| Formula | Case | Functional | Isotopic shift Δν in the harmonic approximation (¹⁰B relative to ¹¹B at the B atom of the defect) [1/cm] |
|---|---|---|---|
| diamond cubic silicon | complex of substitutional Bi and substitutional B, charge 0, C3v symmetry, local vibrational mode: the only one, 2-fold degenerate | r²SCAN | 25.3 |